First-principles data

Compound, Case, Method, Harmonic frequency of the highest-energy normal mode [cm-1]
aqueous [Ti(C3H2O4)2(OH)(H2O)]⁻, "octahedral, singlet, ligand bound by 4 carboxyl O; ligand, in any protonation state: malonate", B3LYP-D4/C-PCM with no outer waters, 3821
[Ge(C₂O₄)(H₂O)] in water, "distorted trigonal pyramidal, singlet, ligand bound by 2 carboxyl O; ligand, in any protonation state: oxalate", B3LYP-D4/C-PCM with no outer waters, 3770
aqueous [ScF2(OH)(H2O)3], "distorted octahedral, singlet", B3LYP-D4/C-PCM with no outer waters, 3836
aqueous [Sn(C3H2O4)(OH)3(H2O)]⁻, "distorted octahedral, singlet, ligand bound by 2 carboxyl O; ligand, in any protonation state: malonate", B3LYP-D4/C-PCM with no outer waters, 3806
[Mg(NO₃)(OH)(H₂O)₄] in water, "octahedral, singlet, ligand bound by 1 O; ligand, in any protonation state: nitrate", B3LYP-D4/C-PCM with no outer waters, 3841
aqueous [Sb(H₂PO₄)(OH)₅]⁻ ion, "octahedral, singlet, ligand bound by 1 phosphoryl O, protonated at phosphoryl O ×2; ligand, in any protonation state: phosphate", B3LYP-D4/C-PCM with no outer waters, 3769
aqueous [Sr(C₆H₄O₂)(OH)(H₂O)₆]⁻ ion, "distorted capped square antiprismatic, singlet, ligand bound by 2 phenolic O; ligand, in any protonation state: catecholate", B3LYP-D4/C-PCM with no outer waters, 3845
[Ge(C₆H₅O₃)(OH)₅]²⁻(aq), "octahedral, singlet, ligand bound by 1 phenolic O; ligand, in any protonation state: maltolate", B3LYP-D4/C-PCM with no outer waters, 3812
aqueous [Mg(C4H5O6)(H2O)5]⁺, "octahedral, singlet, ligand bound by 1 carboxyl O, protonated at alcohol O ×2 and carboxyl O; ligand, in any protonation state: L-tartrate", B3LYP-D4/C-PCM with no outer waters, 3843
aqueous species Co(C₆H₅N₃)(OH)(H₂O)₄²⁺, "octahedral, singlet, ligand bound by 1 ring N, protonated at ring N; ligand, in any protonation state: benzotriazole", B3LYP-D4/C-PCM with no outer waters, 3785
[Ru(SO₄)₂(OH)(H₂O)₃]²⁻(aq), "octahedral, doublet, ligand bound by 2 sulfuryl O; ligand, in any protonation state: sulfate", B3LYP-D4/C-PCM with no outer waters, 3772
[ReO₃(C₃H₃O₄)(H₂O)₂] in water, "distorted octahedral, singlet, ligand bound by 1 carboxyl O, protonated at carboxyl O; ligand, in any protonation state: malonate", B3LYP-D4/C-PCM with no outer waters, 3776
aqueous [Ti(C3H2O4)(H2O)4]⁺, "octahedral, doublet, ligand bound by 2 carboxyl O; ligand, in any protonation state: malonate", B3LYP-D4/C-PCM with no outer waters, 3820
[Ru(C₃H₂O₄)₂(H₂O)₂]²⁻(aq), "octahedral, singlet, ligand bound by 4 carboxyl O; ligand, in any protonation state: malonate", B3LYP-D4/C-PCM with no outer waters, 3809
aqueous species Co(C₄H₅O₆)(H₂O)₄²⁺, "octahedral, singlet, ligand bound by 1 alcohol OH and 1 carboxyl O, protonated at alcohol O, carboxyl O and coordinated alcohol O; ligand, in any protonation state: L-tartrate", B3LYP-D4/C-PCM with no outer waters, 3773
[Ca(NO₃)(OH)(H₂O)₅] in water, "distorted pentagonal bipyramidal, singlet, ligand bound by 1 O; ligand, in any protonation state: nitrate", B3LYP-D4/C-PCM with no outer waters, 3853
aqueous [Sn(C₆H₅O₇)(OH)₂(H₂O)]⁻ ion, "octahedral, singlet, ligand bound by 1 alcohol O and 2 carboxyl O, protonated at carboxyl O; ligand, in any protonation state: citrate", B3LYP-D4/C-PCM with no outer waters, 3789